According to transition-state theory on optB88-vdW//r²SCAN+rVV10, the reaction O-H* + Ru(EtCp)2 → O-Ru(EtCp)* + EtCpH (Ru(EtCp)2 = bis(ethylcyclopentadienyl)ruthenium) at a full inhibitor layer of butanoic acid (bound by nPrCOOH + OH* → C4H7O2* + H2O; 3.4 per nm²), less one molecule per cell, on amorphous SiO2 with 4.1 OH per nm² (1.45 nm² cell, gas at 10 Pa) (remark: not checked against measurements; an unconfirmed saddle; one patch of a glass that a learned potential made; the slab has a lower form; with estimated vibrations) has a log10 of the reaction probability per collision (250 °C) of -15.0.
According to transition-state theory on r²SCAN+rVV10, the reaction Ru(EtCp)2 → Ru(EtCp)* + EtCp* (Ru(EtCp)2 = bis(ethylcyclopentadienyl)ruthenium) at a full inhibitor layer of octylphosphonic acid (bound by OctPO3H2 → PC8H18O3* + ½ H2; 5.4 per nm²), less one molecule per cell, on Cu(111) (clean surface) (lateral cell area 1.48 nm², under 10 Pa of gas) (remark: not checked against measurements; a surface atom is drawn up, over an unknown barrier; an inhibitor lifts off the surface, over an unknown barrier; from a constrained structure, not a true saddle; includes a rearrangement of the surface; the final products' energy is unknown; the inhibitors move aside, over an unknown barrier; the reference layer relaxed to a lower form; with estimated vibrations) has a log10 of the net rate per site in s⁻¹, ignoring competing reactions (150 °C) of -56.0, a log10 of the net rate per site in s⁻¹, ignoring competing reactions (250 °C) of -45.4 and a log10 of the net rate per site in s⁻¹, ignoring competing reactions (350 °C) of -38.2.
At the rev-vdW-DF2//r²SCAN+rVV10 level, the reaction Hf(NEtMe)4 → HfC12H32N4(H)* (in which the surface's O-H bond parts, with what it took from the surface in brackets; Hf(NEtMe)4 = tetrakis(ethylmethylamido)hafnium) at a full inhibitor layer of ethanol (bound by EtOH + OH* → C2H5O* + H2O; 5.9 per nm²), less one molecule per cell, on amorphous HfO2 film surface with an areal OH density of 6.7/nm² (supercell area of 1.19 nm²) (remark: not checked against measurements; an unconfirmed saddle; crowded by its periodic images; one patch of a glass that a learned potential made) shows an activation barrier (from the adsorbed state) of 0.75 eV.
At the transition-state theory on optB88-vdW//r²SCAN+rVV10 level, the reaction HfCp2Me2 → Hf(C5H5)Me2* + C5H5* (HfCp2Me2 = bis(cyclopentadienyl)dimethylhafnium) at a full inhibitor layer of 3-hexyne (bound by hexyne → C6H9* + ½ H2; 3.2 per nm²) on Ru(0001) (clean surface) (lateral cell area 1.57 nm², under 10 Pa of gas) (remark: not checked against measurements; from a constrained structure, not a true saddle; the final products' energy is unknown; with estimated vibrations) shows a log10 of the net rate per site in s⁻¹, ignoring competing reactions (150 °C) of -41.4, a log10 of the net rate per site in s⁻¹, ignoring competing reactions (250 °C) of -34.1 and a log10 of the net rate per site in s⁻¹, ignoring competing reactions (350 °C) of -29.2.
According to HSE06-D3(BJ)//r²SCAN+rVV10, the reaction MoCl5 → MoCl4* + Cl* at a full inhibitor layer of FC6H4NH2 (bound by FC6H4NH2 + OH* → C6H5NF* + H2O; 3.6 per nm²) on amorphous Al2O3 film surface with an areal OH density of 7.2/nm² (supercell area of 1.11 nm²) (remark: not checked against measurements; an unconfirmed saddle; one patch of a glass that a learned potential made; the adsorbed precursor is ionized, so this holds only at about one per cell; the slab has a lower form) has an activation barrier (from the adsorbed state) of 1.27 eV.
At the transition-state theory on r²SCAN+rVV10 level, the reaction Si-H* + Hf(MeCp)2Me(OMe) → Si-Hf(MeCp)2(OMe)* + CH4 (Hf(MeCp)2Me(OMe) = methoxo(methyl)bis(methylcyclopentadienyl)hafnium) on H/Si(110) (1 H on each first-layer Si) (lateral cell area 1.25 nm², under 10 Pa of gas) (remark: this method missed its lab check on sticking probabilities) shows a log10 of the net rate per site in s⁻¹, ignoring competing reactions (150 °C) of -14.1, a log10 of the net rate per site in s⁻¹, ignoring competing reactions (250 °C) of -11.9, a log10 of the net rate per site in s⁻¹, ignoring competing reactions (350 °C) of -10.4 and a log10 of the net rate per site in s⁻¹, ignoring competing reactions (450 °C) of -9.2.
At the transition-state theory on r²SCAN+rVV10 level, tricarbonyl(trimethylenemethane)ruthenium adsorbed on NH-terminated TiN(111) (a full NH monolayer on the sites of the next N layer) (lateral cell area 0.93 nm², under 10 Pa of gas) (remark: not checked against measurements) shows a log10 of the equilibrium fractional coverage by the intact molecule, ignoring reactions (250 °C) of -8.9.
According to transition-state theory on rev-vdW-DF2//r²SCAN+rVV10, the reaction [C3H4F3S]* + Hf(NMe2)4 → NMe2* + [C3H4F3S]Hf(NMe2)3 (Hf(NMe2)4 = tetrakis(dimethylamido)hafnium) at a full inhibitor layer of CF3C2H4SH (bound by CF3C2H4SH → C3H4SF3* + ½ H2; 6.1 per nm²), less one molecule per cell, on W(110) (clean surface) (lateral cell area 1.48 nm², under 10 Pa of gas) (remark: not checked against measurements; an inhibitor lifts off the surface, over an unknown barrier; from a constrained structure, not a true saddle; the final products' energy is unknown; the reference layer relaxed to a lower form; with estimated vibrations) has a log10 of the net rate per site in s⁻¹, ignoring competing reactions (150 °C) of -87.4, a log10 of the net rate per site in s⁻¹, ignoring competing reactions (250 °C) of -72.0 and a log10 of the net rate per site in s⁻¹, ignoring competing reactions (350 °C) of -61.5.
According to r²SCAN+rVV10, the reaction [C4H9S]* + Ru(tmm)(CO)3 → [C4H9S]Ru(tmm)(CO)2* + CO (Ru(tmm)(CO)3 = tricarbonyl(trimethylenemethane)ruthenium) at a full inhibitor layer of butanethiol (bound by BuSH + OH* → C4H9S* + H2O; 5.8 per nm²) on hydroxylated (0001) face of hexagonal La2O3 at an areal OH density of 10.0 nm⁻² (supercell area of 1.20 nm²) (remark: not checked against measurements; from a constrained structure, not a true saddle; the slab has a lower form; the surface has many forms, and lower ones may exist) has a transition-state energy (relative to the separated reactants) of 5.68 eV and an activation barrier (from the adsorbed state) of 6.06 eV.
At the r²SCAN+rVV10 level, the reaction Ge-H* + HfCl4 → Ge-Cl* + HfHCl3 on Ge(100)-(2×1) with two H per dimer, one on each dimer atom (supercell area of 1.28 nm²) (remark: not checked against measurements) shows a reaction energy (from the separated reactants to the adsorbed products) of 0.54 eV, a reaction energy (from the separated reactants to the separated products) of 1.34 eV and a desorption energy of the gaseous product of 0.80 eV.
According to r²SCAN+rVV10, the reaction O-H* + Mo(NtBu)2(NMe2)2 → O-Mo(NtBu)2(NMe2)* + HNMe2 (Mo(NtBu)2(NMe2)2 = bis(tert-butylimido)bis(dimethylamido)molybdenum) on non-crystalline RuO2 skin on Ru(0001) carrying 3.8 OH groups per nm² (native oxide of ruthenium, modelled) (supercell area of 1.57 nm²) (remark: one patch of a glass that a learned potential made) has a Bader charge of the reacting H atom at the transition state of 0.57 e, a Bader charge of the reacting Mo atom at the transition state of 2.23 e and a Bader charge of the reacting N atom at the transition state of -1.15 e.
According to transition-state theory on rev-vdW-DF2//r²SCAN+rVV10, the reaction Ru(CO)3(tmm·H)* + H2 → RuH(CO)3* + tmm·H2 on amorphous MoO3 with 4.1 OH per nm² (a model of molybdenum's native oxide), carrying the product of O-H* + Ru(tmm)(CO)3 → O-Ru(CO)3(tmm·H)* (lateral cell area 1.46 nm², under 10 Pa of gas) (remark: not checked against measurements; one patch of a glass that a learned potential made) has a log10 of the net rate per site in s⁻¹, ignoring competing reactions (150 °C) of -11.6, a log10 of the net rate per site in s⁻¹, ignoring competing reactions (250 °C) of -8.9, a log10 of the net rate per site in s⁻¹, ignoring competing reactions (350 °C) of -7.0 and a log10 of the net rate per site in s⁻¹, ignoring competing reactions (450 °C) of -5.6.